Pd2YSb, (11-20)-oriented film, about 11 Å thick (on the ordered crystal's own axes), with Au for the outermost Pd
functional: GGA-PBEsol
work function: 4.4 eV

CoRh (I4_1/amd), (100)-oriented surface, 3.6 Å film
functional: HSE
work function: 4.5 eV

Zr2Ni3CuGa2 (P3m1), (11-20) surface, 8.2 Å film
functional: r²SCAN+rVV10
work function: 4.4 eV

SnCu3 (Pm-3m), (111)-oriented surface, 11.0 Å film
functional: MS-B86bl
work function: 4.4 eV

Cu2ZrSi2 (I4/mmm), (100)-oriented surface, 5.6 Å film
functional: r²SCAN
work function: 4.5 eV

Ga3RhY2 (P6_3/mmc), (10-10)-oriented surface, 9.4 Å film
functional: vdW-DF2
work function: 3.4 eV

Co2NiCu2 (I4mm), (110) surface, 5.2 Å film
functional: HSE
work function: 4.3 eV

VYGe (P4/nmm), (100)-oriented surface, 3.9 Å film
functional: DFT-LDA
work function: 3.4 eV

Ni4Co3Mo (I4/mmm), (100)-oriented surface, 5.2 Å film
functional: HSE
remark: doubtful
work function: 4.4 eV

AuZn2Ga (P4/mmm), (110) surface, 12.3 Å film
functional: r²SCAN
work function: 4.3 eV

Co2Mn2SiGe (P-6m2), (11-20)-oriented surface, 7.9 Å film
functional: GGA-PBEsol
work function: 4.8 eV

Co3Ge2 (R-3m), (10-11)-oriented surface, 4.2 Å film
functional: r²SCAN
remark: doubtful
work function: 4.6 eV

AgW6 (C2/m), (001)-oriented surface, 10.5 Å film
functional: GGA-PBEsol
work function: 4.3 eV

NbAu2 (Cmcm), (001) surface, 9.6 Å film
functional: SOGGA
remark: doubtful: the cells may differ in a second way, such as a distortion that only some of them made, so their differences needn't come from the stated change
work function: 4.9 eV

Cs2Ge3Te5 (C2/m), (010)-oriented surface, 8.7 Å film
functional: r²SCAN
work function: 4.2 eV

VTi2ZrN4 (R-3m), (11-20)-oriented surface, 7.5 Å film
functional: r²SCAN
work function: 3.0 eV

InTeS2 (R-3m), (11-20)-oriented surface, 13.2 Å film
functional: HSE
work function: 4.9 eV

ZrPS (P4/nmm), (100)-oriented surface, 8.9 Å film
functional: r²SCAN+SOC
work function: 4.3 eV

LaBa8 (I4/mmm), (100)-oriented surface, 12.6 Å film
functional: WC
work function: 0.6 eV

Ca3Sr4, (110)-oriented film, about 10 Å thick ({110} on the underlying cubic axes)
functional: HSE
work function: 2.6 eV

Sc4MgC2S (P-6m2), (11-20)-oriented surface, 6.7 Å film
functional: r²SCAN
work function: 2.9 eV

Bi2SnZr6 (P-62m), (10-10)-oriented surface, 6.7 Å film
functional: r²SCAN
work function: 3.7 eV

MoTa3 (Fm-3m), (110)-oriented surface, 9.2 Å film
functional: GGA-PBEsol
work function: 4.7 eV

LaGa6 (P4/nbm), (101) surface, 11.8 Å film
functional: DFT-LDA
work function: 4.4 eV